First-principles data

- (001) YRuSn2 surface (space group Cmcm), 14.7 Å thin film: r2SCAN mean distance to the nearest neighbour 2.763 Å, distance between the film's outermost nuclei 14.11 Å, shortest distance between two atoms 2.633 Å
- (100) BaSiTe3 surface (space group P-1), 5.6 Å thin film: r2SCAN mean distance to the nearest neighbour 2.697 Å, distance between the film's outermost nuclei 3.522 Å, shortest distance between two atoms 2.479 Å
- (110) Ti4AuIn3 surface (space group P4/mmm), 8.3 Å thin film: r2SCAN mean distance to the nearest neighbour 2.857 Å, distance between the film's outermost nuclei 6.698 Å, shortest distance between two atoms 2.727 Å
- KIrF6 (space group R-3m), (11-20) surface, 11.4 Å film: HSE06 mean distance to the nearest neighbour 1.997 Å, distance between the film's outermost nuclei 10.51 Å, shortest distance between two atoms 1.847 Å
- EuRu2As2, (101)-oriented slab, approx. thickness 8 Å, Si instead of the outermost As: PBEsol mean distance to the nearest neighbour 2.493 Å, height between the outermost atoms 6.553 Å, distance from a replaced site to the nearest atom of the rest of the film 2.290 Å
- praseodymium cuprate (Pr2CuO4) (space group I4/mmm), (100) surface, 7.8 Å thin film: PBEsol mean distance to the nearest neighbour 2.099 Å, distance between the film's outermost nuclei 6.051 Å, shortest distance between two atoms 1.886 Å
- SmOF (space group Pnma), (100) surface, 6.1 Å film: PBEsol mean distance to the nearest neighbour 2.233 Å, distance between the film's outermost nuclei 7.549 Å, shortest distance between two atoms 2.163 Å
- (11-20) ScZrCu4Ga2 surface (space group P-6m2), 8.3 Å thin film: r2SCAN mean distance to the nearest neighbour 2.546 Å, distance between the film's outermost nuclei 6.341 Å, shortest distance between two atoms 2.470 Å
- (110) Ag2Al surface (space group C2/c), 8.2 Å thin film: r2SCAN (remark: doubtful: a label or description may not fit the structure that was computed) mean distance to the nearest neighbour 2.641 Å, distance between the film's outermost nuclei 6.456 Å, shortest distance between two atoms 2.580 Å
- (10-11) Ti2Cr2C3 surface (space group R-3m), 12.7 Å thin film: PBEsol mean distance to the nearest neighbour 1.958 Å, distance between the film's outermost nuclei 11.24 Å, shortest distance between two atoms 1.817 Å
- NiAuIn2, (11-20)-oriented slab, approx. thickness 8 Å, Sn instead of the outermost In: PBEsol mean distance to the nearest neighbour 2.560 Å, height between the outermost atoms 6.217 Å, distance from a replaced site to the nearest atom of the rest of the film 2.512 Å
- (11-20) Mg2HgZnTe4 surface (space group P3m1), 11.2 Å thin film: r2SCAN mean distance to the nearest neighbour 2.714 Å, distance between the film's outermost nuclei 9.779 Å, shortest distance between two atoms 2.568 Å
- WCrB (space group Immm), (100) surface, 9.1 Å film: r2SCAN mean distance to the nearest neighbour 2.082 Å, distance between the film's outermost nuclei 7.621 Å, shortest distance between two atoms 1.746 Å
- Mn2FeGe, (110) film, about 8 Å thick, with Re for the outermost Mn: PBEsol (remark: doubtful) mean distance to the nearest neighbour 2.412 Å, height between the outermost atoms 7.175 Å, distance from a replaced site to the nearest atom of the rest of the film 2.391 Å
- CuInSn (space group P4/nmm), (100) surface, 4.5 Å film: r2SCAN mean distance to the nearest neighbour 2.641 Å, distance between the film's outermost nuclei 2.310 Å, shortest distance between two atoms 2.619 Å
- (100) BaRu2O6 surface (space group Pbam), 9.0 Å thin film: r2SCAN mean distance to the nearest neighbour 1.965 Å, distance between the film's outermost nuclei 8.064 Å, shortest distance between two atoms 1.812 Å
- (100) Ba4PBiO surface (space group I4mm), 12.8 Å thin film: r2SCAN mean distance to the nearest neighbour 2.893 Å, distance between the film's outermost nuclei 10.83 Å, shortest distance between two atoms 2.523 Å
- PtNi2, (010)-oriented slab, approx. thickness 11 Å, Pd instead of the outermost Ni: PBEsol mean distance to the nearest neighbour 2.533 Å, height between the outermost atoms 9.365 Å, distance from a replaced site to the nearest atom of the rest of the film 2.575 Å
- CaBiO2I (space group I4mm), (100) surface, 8.0 Å film: HSE06 mean distance to the nearest neighbour 2.378 Å, distance between the film's outermost nuclei 9.322 Å, shortest distance between two atoms 2.049 Å
- (010) Sr3InAlSi2 surface (space group Imm2), 4.8 Å thin film: r2SCAN mean distance to the nearest neighbour 2.793 Å, distance between the film's outermost nuclei 4.110 Å, shortest distance between two atoms 2.489 Å
- (10-10) RbK4CuSb2 surface (space group R-3m), 8.5 Å thin film: r2SCAN mean distance to the nearest neighbour 3.047 Å, distance between the film's outermost nuclei 9.413 Å, shortest distance between two atoms 2.400 Å
- (101) SrGaAlSe4 surface (space group P4/nbm), 4.8 Å thin film: HSE06 mean distance to the nearest neighbour 2.486 Å, distance between the film's outermost nuclei 3.242 Å, shortest distance between two atoms 2.358 Å
- thallium fluoride (TlF) (space group Pmmn), (010) surface, 4.4 Å thin film: HSE06 mean distance to the nearest neighbour 2.401 Å, distance between the film's outermost nuclei 2.918 Å, shortest distance between two atoms 2.401 Å
- Sc2Pd3Sn2 (space group R3m), (11-20) surface, 4.5 Å film: r2SCAN mean distance to the nearest neighbour 2.629 Å, distance between the film's outermost nuclei 2.471 Å, shortest distance between two atoms 2.533 Å